| formula | symmetry | system | functional | remark | result |
|---|---|---|---|---|---|
| gas-phase dissociative electron attachment e⁻ + AlMe2(SMe) → AlMe2 + SMe⁻ | - | - | ωB97M-V//ωB97X-D3(BJ) | not checked against measurements | thermodynamic threshold energy at 0 K 2.21 eV |
| first intermediate in the aqueous cleavage of the Si-O bond of Si(OSiH3)3-OH (a cluster model of SiO2) by HF with H3O⁺ | - | 3 further explicit waters, etchant at 1 mol/L, its parts already together, associative path; at this point: adduct | ωB97M-V/SMD//B3LYP-D4 | - | Wiberg bond order between the central Si and the leaving O 0.62; intrinsic atomic orbital (IAO) charge on the Si center 1.91 e; IAO-derived partial atomic charge on the O being displaced -0.81 e; Wiberg bond index (WBI) for the new Si-F bond 0.48 |
| reaction AlH3(N(CH3)3)* → AlH2(N(CH3)3)* + H* on Al-terminated θ-CuAl2(001) precovered with 8.2 Cl per nm² | - | 1.46 nm² cell | RPBE//rev-vdW-DF2 | the saddle has no imaginary mode on a rigid slab; the surface itself rearranges; the layer rearranges into a higher form than its reference, and a lower one may exist; it binds differently on the clean surface | transition-state energy relative to that on the clean surface, both referenced to the gas phase 0.25 eV |
| an O vacancy with added NH near the interface of amorphous HfO2 on amorphous In2O3 | - | 2.4 Å into the amorphous In2O3 from interface 1 | TASK | one site in one model; a metastable level in HSE06; the glass itself may hold the carrier; the passivant doesn't stay bonded at the defect; includes a wider rearrangement of the stack; its depth differs with its charge; the same calculation in HSE06 missed its lab check | Et − Ev (+2/+1), a-In2O3 1.47 eV |
| amorphous SiO2 with a surface OH density of 4.1 nm⁻² | - | band of the symmetric C-H stretch of CH3 bonded to C (one mode per cell) at the reacting site after the step O-H* + Si(nPr)Cl3 → O-Si(nPr)Cl2* + HCl, 1.5 nm² cell | DFT-PBEsol | one small patch, and a learned potential made the glass; the product may have lower forms | mean length of the bonds involved in the stretch 1.103 Å |
| GaN | P63mc | wurtzite structure, in tension along [2-1-10], other stresses relaxed | DFT-r2SCAN | - | length of the most stretched Ga–N bond at 0% tensile strain 1.949 Å; length of the most stretched Ga–N bond at 1% tensile strain 1.954 Å; length of the most stretched Ga–N bond at 2.5% tensile strain 1.963 Å; length of the most stretched Ga–N bond at 5% tensile strain 1.980 Å; length of the most stretched Ga–N bond at 7.5% tensile strain 1.998 Å; length of the most stretched Ga–N bond at 10% tensile strain 2.019 Å |
| indium zinc oxide (amorphous, 2 In per 1 Zn) | - | O atom (bonded to 1 In and 3 Zn; to 2 In and 3 Zn without the defect; 3.25 Å from the defect) at an O vacancy (charge +2; the missing O was bonded to 1 In and 3 Zn; nearest metals Zn at 2.0 Å, Zn at 2.0 Å, Zn at 2.3 Å, In at 2.7 Å and In at 3.3 Å) | DFT-r2SCAN | such values missed their lab check; a learned potential made the glass | ¹⁷O C_Q -0.92 MHz; asymmetry parameter η of the electric field gradient tensor 0.62 |
| gaseous HfS | - | name: hafnium monosulfide | B2GP-PLYP-D3(BJ)//ωB97X-D3(BJ) | not checked against measurements | vertical ionization potential 7.51 eV; adiabatic IP 7.51 eV |
| gaseous c-C4F6⁺ | - | doublet, cation of: hexafluorocyclobutene | ωB97X-D3(BJ) | - | zero-point vibrational energy 1.109 eV |
| monoclinic (P21/c) Hf0.5Zr0.5O2 with uncompensated vacancies on 6.25% of the O sites | - | stress-free, one quasi-random Hf16Zr16O60 cell | DFT-HSE06 | not checked against measurements | shortest axis of the pseudocubic unit cell 5.123 Å; middle pseudocubic lattice parameter 5.193 Å; largest pseudocubic lattice parameter 5.274 Å |
| TiN(111), with a full layer of O in the places of the next N, and H on one O in three | - | trimethoxy(propyl)silane adsorbed, 0.93 nm² cell | rev-vdW-DF2//r²SCAN+rVV10 | not checked against measurements; includes a surface proton's move | E_ads of the molecule (negative = bound) -1.17 eV |
| As DB (AsGaIn back-bonded) near Al2O3/In0.5Ga0.5As(001) with As termination | - | 1.4 Å into the In0.5Ga0.5As from interface 2, the lower As-terminated (001) face of In0.5Ga0.5As against Al2O3, total charge 0, reaction: among the atoms of As• + HF, a step that breaks As-H and forms As-H | HISS | one path at one site in one model; the dangling bond's spin starts on another atom; the products have a lower arrangement; not checked against measurements | EFS − E(DB⁰) − E(HF, gas) -1.52 eV |
| β-Si3N4 | P63/m | Si on N's site next to a vacancy of N, charge +1, spin 1/2, on the N site with 3 Si at a mean 1.73 Å and the N site with 3 Si at a mean 1.74 Å, about C1 symmetry, nucleus: Si with 2 N at 1.79 to 1.82 Å and 1 Si at 2.22 Å, 2.62 Å from the atom with the most spin | PBEsol on HSE06 geometries | - | net unpaired spin inside the atomic Voronoi polyhedron 0.169 electrons |
| surface reaction W(C2H5)F5_ads → W(C2H4)F5_ads + H_ads on single-crystal W(110) | - | - | harmonic transition-state theory on RPBE//rev-vdW-DF2 | a bond is so stretched that an adsorbate may be little more than its pieces; only an estimate, as no saddle converged; a reactant or product has no intact minimum | lg(k_rev/s⁻¹) at 300 °C, site-normalised, unit coverages 2.0 |
| O-site F dopant in amorphous InGaZnO (In/Ga/Zn = 1/2/1) | - | at an O site originally bonded to Ga at 1.85 Å, Ga at 1.86 Å, In at 2.22 Å | HSE06 (relaxed in HSE06) | a learned potential made the glass; not checked against measurements; one site in one model | V_O filling energy per ½F2 (charge 0 vacant, +1 occupied, εF at the CBM, negative if energy is released) -4.74 eV; V_O filling energy per ½F2 (charge +2 vacant, +1 occupied, εF at the CBM, negative if energy is released) -4.09 eV |
| aqueous half-reaction [VOF4(H2O)]⁻ + e⁻ ⇌ [VOF4(H2O)]²⁻ | - | - | PBE0-D3(BJ)/SMD//B3LYP-D4 with 12 explicit outer waters | the method's mean absolute error on like measurements is 0.19 V | standard potential E° vs. SHE 1.02 V |